First-principles data

We ran SevenNet-l3i5 (machine-learned potential) on MoNiB$_{2}$ (space group Pnma) (remark: doubtful: it relaxed to a cell whose proportions differ from the given one's by over 8%) and found that its modulus of rigidity (Hill average) is 76.63 GPa, its E$_{Hill}$ is 212.0 GPa, its Poisson's ratio (Voigt–Reuss–Hill average) is 0.383, its polycrystalline longitudinal sound velocity is 7.205 km/s, its transverse acoustic velocity v$_{T}$ in polycrystalline form is 3.136 km/s and its elastic Debye temperature θ$_{D}$ is 499.8 K. When CoPdNi$_{4}$ (space group C2/m) is calculated with PET-OMat-S (machine-learned potential), the modulus of rigidity (Hill average) is 84.32 GPa, the E$_{Hill}$ is 220.2 GPa, the Poisson's ratio (Voigt–Reuss–Hill average) is 0.305, the polycrystalline longitudinal sound velocity is 5.623 km/s, the transverse acoustic velocity v$_{T}$ in polycrystalline form is 2.976 km/s and the elastic Debye temperature θ$_{D}$ is 437.1 K. When La$_{3}$NiAl$_{3}$Ge$_{2}$ (space group P-62m) is calculated with MACE-MPA-0 (machine-learned potential), the modulus of rigidity (Hill average) is 33.91 GPa, the E$_{Hill}$ is 87.14 GPa, the single-crystal elastic constant C11 is 82.96 GPa, the single-crystal elastic constant C12 is 50.89 GPa, the single-crystal elastic constant C13 is 52.52 GPa and the single-crystal elastic constant C33 is 151.9 GPa. We ran PET-OMat-S (machine-learned potential) on Ca$_{8}$Pd (space group Fm-3m) and found that its modulus of rigidity (Hill average) is 8.72 GPa, its E$_{Hill}$ is 22.64 GPa, its single-crystal elastic constant C11 is 27.01 GPa, its single-crystal elastic constant C12 is 14.47 GPa, its single-crystal elastic constant C44 is 10.89 GPa and its Poisson's ratio (Voigt–Reuss–Hill average) is 0.298. When IrSbS (space group P2$_{1}$/c) is calculated with PET-MAD-S 1.6 (machine-learned potential), the modulus of rigidity (Hill average) is 82.26 GPa, the E$_{Hill}$ is 203.4 GPa, the Poisson's ratio (Voigt–Reuss–Hill average) is 0.236, the polycrystalline longitudinal sound velocity is 4.913 km/s, the transverse acoustic velocity v$_{T}$ in polycrystalline form is 2.886 km/s and the elastic Debye temperature θ$_{D}$ is 354.5 K. We ran EAM (force field) on Co2PdNi6 (space group C2/m) and found that its modulus of rigidity (Hill average) is 69.09 GPa, its E$_{Hill}$ is 183.0 GPa, its Poisson's ratio (Voigt–Reuss–Hill average) is 0.325, its polycrystalline longitudinal sound velocity is 5.351 km/s, its transverse acoustic velocity v$_{T}$ in polycrystalline form is 2.727 km/s and its elastic Debye temperature θ$_{D}$ is 403.7 K. We ran SevenNet-l3i5 (machine-learned potential) on MnRh4Au (space group P-1) and found that its modulus of rigidity (Hill average) is 65.91 GPa, its E$_{Hill}$ is 177.3 GPa, its highest Γ-point phonon frequency of the simulation cell is 223.7 cm^-1, its Poisson's ratio (Voigt–Reuss–Hill average) is 0.345, its polycrystalline longitudinal sound velocity is 4.720 km/s and its transverse acoustic velocity v$_{T}$ in polycrystalline form is 2.297 km/s. We ran SevenNet-l3i5 (machine-learned potential) on Au$_{8}$Ag (space group I4/mmm) and found that its modulus of rigidity (Hill average) is 12.11 GPa, its E$_{Hill}$ is 35.23 GPa, its single-crystal elastic constant C11 is 146.0 GPa, its single-crystal elastic constant C12 is 121.8 GPa, its single-crystal elastic constant C13 is 122.5 GPa and its single-crystal elastic constant C33 is 145.9 GPa.